crystal  symmetry  case  functional  result
orthorhombic TiY<sub>2</sub>O<sub>5</sub>  -  Ti–Y antisite pair, charge: 0  DFT (r2SCAN)  swap energy ΔE<sub>swap</sub> for two nearby atoms 2.92 eV
Tm<sub>3</sub>PmNd<sub>4</sub>Se<sub>8</sub>  R-3m  neutral selenium vacancy, Wyckoff site 18h, x = 0.16, y = 0.84, z = 0.09, selenium-rich growth  r²SCAN+rVV10  formation energy without structural relaxation 4.48 eV
BaGe<sub>2</sub>P<sub>2</sub>  P4<sub>2</sub>mc  (001) surface, half a plane of Ba termination above Ba and 2 Ge, from the bulk band edges  DFT (r2SCAN)  electron affinity (EA) 1.53 eV
Hf<sub>0.143</sub>Pt<sub>0.857</sub>Se<sub>2</sub>  P-3m1  random substitutional alloy  r²SCAN+rVV10  atomic volume 22.5 Å³/atom